Calculated properties

harmonic transition-state theory on r2SCAN+rVV10//rev-vdW-DF2 run on the reaction SiH(CH3)3* → Si(CH3)3* + H* on Ru(0001) precovered with 5.9 Cl per nm², 1.02 nm² cell (remark: the same calculation in rev-vdW-DF2 missed its lab check on clean surfaces' barriers; any barrier to entering the layer is left out; may be too fast, as any rise to the separated fragments isn't counted) finished: log₁₀ of the reaction probability per gas-surface collision at 300 °C, without blocking by the layer = -0.1
HSE06 on r2SCAN+rVV10 geometries run on polar orthorhombic (Pca21) ZrO2 with La on 12.5% of the cation sites and Mo on 6.25% of the cation sites, stress-free, one quasi-random Zr26La4Mo2O64 cell, uniform polarization reversal with oxygen crossing the cation planes, through Pbcm (remark: not checked against measurements) finished: polarization reversal barrier = 176.3 meV per formula unit
collision-limit rate theory on CCSD(T)//ωB97X-D3(BJ) run on HfH3Cl + SiH4 → HfH4 + SiH3Cl (gas-phase ligand exchange) (remark: not checked against measurements; no saddle was found, and the real rate may be far lower) finished: log10 k∞ at 100 °C (upper limit, k∞ in cm³ molecule⁻¹ s⁻¹) = -29.6, log10 k∞ at 200 °C (upper limit, k∞ in cm³ molecule⁻¹ s⁻¹) = -25.3, log10 k∞ at 300 °C (upper limit, k∞ in cm³ molecule⁻¹ s⁻¹) = -22.5, log10 k∞ at 400 °C (upper limit, k∞ in cm³ molecule⁻¹ s⁻¹) = -20.6
LAK on r2SCAN geometries run on Zn-doped GaSb (F-43m, 6.25% of Ga sites substituted, 1.1×10²¹ cm⁻³), periodic array of neutral dopants, at the undoped r2SCAN+rVV10 lattice, no spin-orbit coupling (remark: not checked against measurements) finished: conduction valley offset ΔEL from the band edge (undoped host) = 0.132 eV, shift of the L-point conduction band valley relative to EC after doping = -0.019 eV, CBM-referenced energy of the pristine host's conduction valley at 0.81 of the Γ→X path = 0.467 eV, doping-induced shift of the conduction band valley at 0.81 of the way from Γ to X relative to the band edge = -0.032 eV
LC-ωPBE-D3(BJ)/SMD//B3LYP-D4 run on the aqueous cleavage of the Si-O bond of Si(OH)F2-OSi(OH)3 (a cluster model of SiO2) by F⁻ with NH4⁺, 3 further explicit waters, etchant at 1 mol/L, its parts already together, an alternative to the lowest path found, associative path (remark: this method missed its lab check) finished: Gibbs free energy barrier at 25 °C (largest rise from the reactants or any preceding minimum) = 62.4 kJ/mol
DFT-HSE06 run on polar orthorhombic (Pca21) ZrO2 with Sr on 3.12% of the cation sites, compensating vacancies on 1.56% of the O sites and uncompensated vacancies on 3.12% of the O sites, stress-free, one quasi-random Zr31SrO61 cell (remark: not checked against measurements) finished: theoretical bandgap (counting any defect levels) = 2.17 eV
binary-encounter-Bethe (BEB) theory on G0W0 levels//ωB97X-D3(BJ) run on gaseous SiCl3I, name: trichloroiodosilane (remark: not checked against measurements) finished: σ_ion (total, electron impact, 100 eV) = 16.7 Å², σ_ion (total, electron impact, 200 eV) = 12.6 Å², σ_ion (total, electron impact, 500 eV) = 7.04 Å², σ_ion (total, electron impact, 1000 eV) = 4.19 Å²
a mean-field microkinetic model on RPBE//rev-vdW-DF2 (worse than guessing on published processes) run on thermal ALD of NiSi on Ni/Si-terminated NiSi(010) (axes b < a < c) from NiCp(NO), then SiH4, then H2, doses: 10 Pa for 2 s then 100 Pa for 10 s then 100 Pa for 10 s, with 5 s purges (remark: this model missed its lab check; growth from the precursor alone may be false; the model has no sink for the precursor's carbon, so any that stays limits growth; saturation is unsure, as dense layers rebuild the surface; no growth of NiSi, with solid SiO2 favoured; that may be false, as this functional puts deposition too far uphill) finished: net areal density of Ni atoms added per cycle at 300 °C = 0.013 atoms/nm², net areal density of Si atoms added per cycle at 300 °C = 0.026 atoms/nm²